Calculated properties

crystal; symmetry; system; functional; remark; result; experiment
monoclinic Ag3In5Sn; Cm, #8; neutral In monovacancy (VIn) (site 2 of 5), 27-atom cell, μi = μi(pure element); r2SCAN+SOC; doubtful: it includes the strain energy of another functional's geometry; E_f 0.4 eV; -
rhombohedral ordered K0.8Na0.2At (11-20); R-3m, #166; 5.0 Å thick; HSEsol; doubtful: it includes the strain energy of another functional's geometry; surface formation energy 0.2 J/m^2; -
rhombohedral TaNbVC2; R3m, #160; C-site B (B_C) (next to 3 Ta and 3 V), substituted fraction x = 1/14; r2SCAN+SOC; -; N(E) within ~0.4 eV of EF 0.393 states/eV per atom; -
Ti2Ge; I4/mmm; -; HSE06; -; N(E) within ~0.2 eV of EF 0.739 states/eV per atom; -
trigonal Rh2NiZn3 (10-10); P-3m1, #164; 10.8 Å thick; HSE12s; -; calculated band gap Eg 0.0 eV; -
Al2O3; Cm; neutral O vacancy (3-fold site), 30-atom cell; HSE06; -; "calculated maximum gap around the Fermi energy 5.163 eV; calculated energy gap between occupied and unoccupied states 5.163 eV"; undoped Al2O3 (phase not stated): band gap = 8.86 eV (perpendicular)
cubic ScPtNiSn (110); F-43m, #216; 6.8 Å thick; HSE06; -; calculated band gap Eg 0.0 eV; -
trigonal Ca2Pd4InSn; P-3m1, #164; -; AM05; -; N(E) within ~0.2 eV of EF 0.474 states/eV per atom; -
monoclinic ordered NbWS2.5Se1.5; Cm, #8; neutral Se monovacancy (VSe) (site 3 of 3), 24-site supercell; MS-PBEl; -; N(E) within ~0.4 eV of EF 0.439 states/eV per atom; -
trigonal NbMoCo4 (10-10); P-3m1, #164; 4.0 Å thick; PBEsol; doubtful; largest single-site spin moment (m_max) 1.061 μ_B; -
hexagonal YbAuSb (10-10); P63mc, #186; 4.0 Å thick; r2SCAN+D4+SOC; doubtful: it includes the strain energy of another functional's geometry; surface formation energy 0.9 J/m^2; -
orthorhombic ordered CaPtSi0.5Ge2.5; Amm2, #38; -; r²SCAN; -; N(E) within ~0.4 eV of EF 0.300 states/eV per atom; -